At the r²SCAN+rVV10//rev-vdW-DF2 level, the reaction Mo(PhEt)2* + O* → Mo(cyclo[C(CHCH3)CHCHCHCHCH])(PhEt)* + OH* on Mo(111) (PhEt: ethylbenzene) (remark: this method puts whole depositions too far uphill) shows a ΔE$_{rxn}$ (species adsorbed separately) of -3.71 eV.
According to RPBE//rev-vdW-DF2, the reaction Ru(Me-amd)2* + O* → Ru(CH3NC(CH2)NCH3)(Me-amd)* + OH* on Ru(10-11) (Me-amd: N,N'-dimethylacetamidinate) (remark: this method puts whole depositions too far uphill) has a ΔE$_{rxn}$ (species adsorbed separately) of 0.27 eV.